Simulation summary

We ran ωB97X-D3(BJ) on the product-side complex on the gas-phase ligand-exchange pathway from TaH2(CH3)Cl2 + SiH4 to TaH3Cl2 + SiH3CH3 (singlet spin state) and found that its r_Ta–C (bond cleaved in the reaction) is 4.03 angstrom, its Mayer bond order of the Ta–C bond broken in the reaction is 0.00, its r_Si–H (bond cleaved in the reaction) is 2.12 angstrom, its Mayer bond order of the Si–H bond broken in the reaction is 0.16, its r(Ta–H) for the bond made in the reaction is 1.77 angstrom and its Ta–H Mayer BO (bond made in the reaction) is 0.76.

We ran ωB97X-D3(BJ) on the gas-phase reaction Ta(CH3)3Cl2 + CH3OH → Ta(CH3O)(CH3)2Cl2 + CH4 and found that its r(Ta–C) of the reacting bond in the first reactant is 2.14 angstrom, its Mayer bond order in reactant 1 of the Ta–C bond involved in the reaction is 1.10, its q_Hirshfeld(Ta) in the first reactant is 0.68 e, its R_H–O (reacting bond in reactant 2) is 0.96 angstrom and its Mayer bond order of the reacting H-O bond in the second reactant is 0.98.